PdNiIn₂(110) (space group Fm3̄m), film thickness 4.5 Å by HSE06 hybrid DFT → DOS near EF (about ±0.2 eV) 0.574 states/eV per atom
MgYPd, (001)-oriented slab, thickness ≈ 13 Å, indices referred to the ordered cell, Yb substituted for the outermost Y by r2SCAN meta-GGA → DOS near EF (about ±0.2 eV) 0.485 states/eV per atom